- MoGeBi (P4/nmm): r²SCAN+rVV10 ρ 10.04 g/cc, decomposition energy (negative if stable) 304 meV per atom, cohesive energy of the solid 4.02 eV atom⁻¹, total DOS at the Fermi energy 0.53 per eV per atom
- Ca₃RuCu₂ (P2₁/m): DFT (r2SCAN) ρ 3.88 g/cc, decomposition energy (negative if stable) 12 meV per atom, cohesive energy of the solid 3.46 eV atom⁻¹, total DOS at the Fermi energy 0.58 per eV per atom
- SrCo₃(P₂O₇)₂ (P2₁/c): r²SCAN+U ρ 3.97 g/cc, decomposition energy (negative if stable) -7 meV per atom
- Fe₅GeSi₄ (P3̄m1): DFT (r2SCAN) ρ 7.28 g/cc, decomposition energy (negative if stable) 88 meV per atom, cohesive energy of the solid 4.74 eV atom⁻¹, total DOS at the Fermi energy 0.14 per eV per atom
- Mn3NiCu2 (P42/mmc): DFT (r2SCAN) ρ 7.76 g/cc, decomposition energy (negative if stable) 62 meV per atom, cohesive energy of the solid 3.78 eV atom⁻¹, total DOS at the Fermi energy 0.54 per eV per atom
- In₃SbS₄ (Pmn2₁): r²SCAN+rVV10 net spin moment 0.00 μB per atom
- Ni₂MoO₆ (P3̄): r²SCAN+U largest local moment 1.70 μB, E(lowest non-FM order) − E(FM) -9 meV per magnetic atom
- La₂PdIrO₆ (Pbca): DFT (r2SCAN) net spin moment 0.00 μB per atom
- NaFeO₃ (C2/m): DFT (r2SCAN) ρ 3.81 g/cc, decomposition energy (negative if stable) 44 meV per atom, cohesive energy of the solid 4.31 eV atom⁻¹
- Cu₂Sn₃SiN₄ (P1̄): r²SCAN+rVV10 ρ 5.22 g/cc, decomposition energy (negative if stable) 165 meV per atom, cohesive energy of the solid 4.43 eV atom⁻¹, total DOS at the Fermi energy 0.17 per eV per atom
- Mg₃TiSe₅ (P2/c): r²SCAN+rVV10 average volume per atom 21.3 Å^3/atom
- ZrNb₂Fe₅ (R3m), double counting: fixed, bands: pbesol, kelvin: 600: PBEsol+DMFT at 600 K with a fixed double counting, paramagnetic charge gap of the paramagnetic DMFT solution 0.0 eV, DMFT mass enhancement 2.00, DMFT Sommerfeld coefficient Cel/T per formula unit 71.7 mJ/(mol K²), max. long-lived local moment mz (DMFT, PM phase) 0.93 μB, maximum DMFT instantaneous local moment √⟨m_z²⟩ 2.05 μB
- NiGaO₃ (P1̄): r²SCAN+U ρ 5.75 g/cc, decomposition energy (negative if stable) 75 meV per atom
- TcSiO₄ (Cmmm): DFT (r2SCAN) calculated bandgap energy 1.15 eV
- CaSn(CO₃)₂ (R3̄): DFT (r2SCAN) average volume per atom 13.2 Å^3/atom
- FeNi2Ge3 (Pnma), (120) surface: DFT (PBEsol) E_surf 1.79 J/m2